{"formula": "GaOs2W", "sg": "P4/mmm, no. 123", "xc": "r2SCAN", "c13 [GPa]": 271.6, "c33 [GPa]": 391.9, "c44 [GPa]": 166.1, "Poisson's ratio from the Hill-averaged bulk and shear moduli": 0.323, "isotropic aggregate VP [km/s]": 5.097, "transverse acoustic velocity vT in polycrystalline form [km/s]": 2.604}
{"formula": "BiGa4P3", "sg": "I-42m, no. 121", "xc": "PBEsol", "c13 [GPa]": 50.21, "c33 [GPa]": 109.5, "c44 [GPa]": 54.09, "median ħω of optical transitions [eV]": 3.402, "Poisson's ratio from the Hill-averaged bulk and shear moduli": 0.246, "isotropic aggregate VP [km/s]": 4.861}
{"formula": "CuMg5Ni2O8", "sg": "P4/mmm, no. 123", "xc": "r2SCAN", "remark": "doubtful", "c13 [GPa]": 118.8, "c33 [GPa]": 313.3, "c44 [GPa]": 123.0, "largest on-site spin moment [Bohr magnetons]": 1.687, "Poisson's ratio from the Hill-averaged bulk and shear moduli": 0.242, "isotropic aggregate VP [km/s]": 8.315}
{"formula": "AgC2N2Rb", "sg": "R-3m, no. 166", "xc": "PBEsol", "c13 [GPa]": 13.07, "c33 [GPa]": 49.25, "c44 [GPa]": 0.42, "median ħω of optical transitions [eV]": 8.558, "Poisson's ratio from the Hill-averaged bulk and shear moduli": 0.415}
{"formula": "CsSScSe", "sg": "R3m, no. 160", "xc": "r2SCAN", "c13 [GPa]": 25.02, "c33 [GPa]": 99.67, "c44 [GPa]": 27.62, "Poisson's ratio from the Hill-averaged bulk and shear moduli": 0.245, "isotropic aggregate VP [km/s]": 4.410, "transverse acoustic velocity vT in polycrystalline form [km/s]": 2.563}
{"formula": "MoNb2Ni", "sg": "P4/mmm, no. 123", "xc": "PBEsol", "c13 [GPa]": 144.5, "c33 [GPa]": 328.4, "c44 [GPa]": 50.01, "Poisson's ratio from the Hill-averaged bulk and shear moduli": 0.366, "isotropic aggregate VP [km/s]": 5.679, "transverse acoustic velocity vT in polycrystalline form [km/s]": 2.608}
{"formula": "Au3CsRb2Sb2", "sg": "R-3m, no. 166", "xc": "WC", "c13 [GPa]": 14.49, "c33 [GPa]": 40.80, "c44 [GPa]": 10.96, "Poisson's ratio from the Hill-averaged bulk and shear moduli": 0.296, "isotropic aggregate VP [km/s]": 2.114, "transverse acoustic velocity vT in polycrystalline form [km/s]": 1.138}
{"formula": "Co2RhTi", "sg": "P4/mmm, no. 123", "xc": "r2SCAN", "remark": "doubtful: a missing or small moment may come from starting with too little spin, or none", "c13 [GPa]": 182.0, "c33 [GPa]": 342.3, "c44 [GPa]": 170.7}